Q: What does r²SCAN+rVV10 give for the etch step O3(g) → O (on 1 S) + O2 (near the surface, with no covalent bond to it) (O3 breaking its O-O bond) on one-layer WS$_2$ (1.39 nm² cell)?
A: The Bader charge on the reacting S atom in the transition state is -0.37 e.